DFT results

1. AuAg₄Al(100) surface (Cmmm, orthorhombic), 7.8 Å film: r2SCAN+SOC work function 4.4 eV
2. Ni4Cu3 (I4/mmm), (100) surface, 6.2 Å film: HSE06 hybrid DFT (remark: doubtful) work function 4.2 eV
3. Ti4Mo3, (10-11) film, about 11 Å thick ({433} on the underlying cubic axes), with Ta for the outermost Ti: BEEF-vdW work function 3.8 eV
4. Pb₂Sn₂SeTe₃(010) surface (C2/m, monoclinic), 11.1 Å film: DFT (PBEsol) work function 4.3 eV
5. LaRhIn₂(001) surface (Cmcm, orthorhombic), 4.0 Å film: DFT (PBEsol) work function 3.8 eV
6. Ru₂PtNiAl₄(110) surface (P4/mmm, tetragonal), 6.4 Å film: HSE12 work function 4.8 eV
7. Au₂AgZn₄(0001) surface (R-3m, rhombohedral), 13.8 Å film: HSE12s (remark: doubtful) work function 4.1 eV
8. CaHf₄Zn₅(110) surface (P4/mmm, tetragonal), 9.4 Å film: r2SCAN meta-GGA work function 3.9 eV
9. U2Ir2In (P4/mbm), (100) surface, 3.8 Å film: r2SCAN meta-GGA work function 3.1 eV
10. Nb2W2Mo (Fmm2), (110) surface, 7.8 Å film: HISS work function 4.0 eV
11. Fr₂Ni₃S₄(110) surface (Fmmm, orthorhombic), 10.1 Å film: DFT (PBEsol) work function 3.6 eV
12. HfTaSe₂Te₂ (P2/m, monoclinic), freestanding sheet, 2 layers: rVV10 work function 4.7 eV
13. Sc5Ir4In (P4/mmm), (101) surface, 9.2 Å film: HSE06 hybrid DFT (remark: doubtful) work function 3.4 eV
14. Co₂Ge(100) surface (Pnma, orthorhombic), 9.9 Å film: HISS work function 4.6 eV
15. VIr₂(101) surface (I4₁/amd, tetragonal), 3.7 Å film: r2SCAN meta-GGA work function 4.7 eV
16. TaWS₃Se, freestanding sheet: r2SCAN meta-GGA (remark: doubtful) work function 5.7 eV
17. SrLa₇(100) surface (Immm, orthorhombic), 5.5 Å film: HSE06 hybrid DFT work function 2.7 eV
18. Ba2PtSi (Amm2), (010) surface, 5.0 Å film: SG4 work function 1.7 eV
19. Pt₂Pd₇(10-10) surface (P-62m, hexagonal), 19.7 Å film: r2SCAN+SOC work function 5.4 eV
20. Ag2Cu5 (I4/mmm), (101) surface, 8.2 Å film: r2SCAN meta-GGA work function 4.3 eV
21. Ti₃MoGa₂(110) surface (P4/mmm, tetragonal), 11.3 Å film: r2SCAN-L work function 4.4 eV
22. Ta₂WMn(110) surface (P4/mmm, tetragonal), 4.4 Å film: DFT (PBEsol) work function 4.6 eV
23. Hf3S2SeTe3, neutral Se-on-Te antisite in a sheet, 36-atom cell: DFT (PBEsol) (remark: doubtful) work function 4.7 eV
24. Ti2Sn2SSe7 (Cm), sheet, 1 layer: r2SCAN+D3(BJ) work function 6.0 eV
25. Nb₂PtGa₃(10-10) surface (P6₃/mmc, hexagonal), 8.9 Å film: HSE06 hybrid DFT work function 4.2 eV
26. Pt3AuSb8 (R-3), (0001) surface, 11.3 Å film: r2SCAN meta-GGA work function 4.4 eV
27. YMnSiN, (100) slab, about 7 Å thick (on the ordered crystal's own axes): HISS (remark: doubtful: this k-mesh is coarse for a metal) work function 3.8 eV
28. Ba2P (Fd-3m), (001) surface, 13.1 Å film: WC work function 0.6 eV
29. CsK₂Au₂(100) surface (Cmc2₁, orthorhombic), 10.3 Å film: HSE12s work function 2.1 eV
30. CoPt₂Cu(110) surface (P4/mmm, tetragonal), 7.6 Å film: HLE17 work function 5.5 eV
31. MgScHf, (100) slab, about 8 Å thick, with In for the outermost Mg: DFT-LDA work function 3.2 eV
32. Sc₅Ru₄Pt(101) surface (P4/mmm, tetragonal), 6.2 Å film: DFT (PBEsol) work function 3.4 eV